DFT results

When orthorhombic RbScF4 in Pmmn is calculated with r2SCAN+rVV10, the net magnetic moment is 0.00 μB/atom.
We ran r2SCAN+rVV10 on orthorhombic KPO2F2 in Pnma and found that its density is 2.64 g/cm³, its energy above competing phases is 9 meV/atom and its cohesive energy is 4.73 eV/atom.